First-principles data

- wurtzite aluminum nitride, complex formed by Ti replacing Al and O replacing N (Ti_Al–O_N), charge 0, spin 1, about Cs symmetry, nucleus: N with 3 Al at 1.85 to 1.86 Å and 1 Ti at 2.14 Å, 2.14 Å from the atom with the most spin: hybrid DFT (HSE06) isotropic ¹⁴N hyperfine coupling a -2.45 MHz, axial ¹⁴N hyperfine coupling b (A∥ = a + 2b) 0.37 MHz, quadrupole coupling eQVzz/h of ¹⁴N -0.30 MHz, field-gradient asymmetry η 0.70, net spin on the atom (in its Voronoi cell) 0.035 electrons, net s spin on the atom (in its PAW sphere) -0.002 electrons